## tetragonal YPt2Ge2 (space group P4/nmm)
PBEsol results
theoretical E_gap: 0.00 eV

## tetragonal MgC2 (magnesium dicarbide) (space group P4_2/mnm), -0.75% biaxial strain in the (110) plane
GW (G₀W₀@r²SCAN) results
theoretical E_gap: 4.55 eV